Simulation summary

MS0 predicts that the (110) surface of SnS2 (I-42d) (6.1 Å film) has a specific surface energy of 0.35 J/m^2.
GGA-PBEsol gives the (100) surface of BaFeRhP2 (I-4m2) (3.8 Å film) a specific surface energy of 1.40 J/m^2.
HSE06 gives Zr_Y in yttrium tetraboride (#127) (1-in-8 replacement) a substitutional energy of 0.98 eV.
r²SCAN gives NbAu2 (#191) an average DOS within approximately ±0.4 eV of the Fermi level of 0.334 states/eV per atom.
GGA-PBEsol predicts that Ta4GaTe2Se2S4 (#44) has a volume of 22.3 Å³ per atom.
r²SCAN predicts that Br_Se in Cs4KCuO2Se (#123) (1-in-4 replacement) has a substitutional energy of 0.08 eV.
GGA-PBEsol predicts that CoAs2O6 (#162) (remark: not the ground state) has a volume of 9.8 Å³ per atom.
HSE06 gives neutral C_i in Ru3Co (#187) (36-site supercell) (remark: doubtful: the cells may be in different spin or electronic states, so their differences needn't come from the stated change) an average DOS within approximately ±0.4 eV of the Fermi level of 0.549 states/eV per atom, a near-E_F spin polarization of -5.27 %, a net magnetic moment of the simulation cell (spin only) of 17.98 μB and a maximum site-projected spin moment of 2.287 μB.
LDA predicts that neutral Te_Se (next to 4 Hg) in CdHg5Se2Te4 (#8) (36-site supercell) has a calculated HOMO-LUMO gap of 0.000 eV.
GGA-PBEsol predicts that the (100) surface of K2NiF4-type strontium orthotitanate (9.7 Å thick film) has a specific surface energy of 1.08 J/m^2.
r2SCAN+D3(BJ)-ATM gives Rb2TiCl4Br2 (I4/mmm) (remark: doubtful) an effective mass of electrons of 2.26 m₀.
GGA-PBEsol predicts that Lu3ScCS3 (#38) has an enthalpy of formation of -1.70 eV/atom.
r²SCAN predicts that the (001) surface of Ir2NiO6 (P42/mnm) (13.9 Å film) has a magnetic moment of 0.34 μ_B/atom.
PET-OMat-S+D3(BJ) (machine-learned potential) gives Si substituting for C (site 1 of 3) in EuH2C2O6 (Amm2) (1 in 8) a substitutional energy of -0.71 eV.
r2SCAN+SOC predicts that the (110) surface of Cs2ThH2S4 (#2) (6.5 Å thick film) (remark: doubtful: it includes the strain energy of another functional's geometry) has a specific surface energy of 0.35 J/m^2.
LDA gives neutral Au_Sn in AgAu3Sn (#15) (supercell size: 30 atoms, reference: pure elements) (remark: doubtful: it includes the strain energy of another functional's geometry) a defect formation enthalpy ΔH_f of 0.44 eV.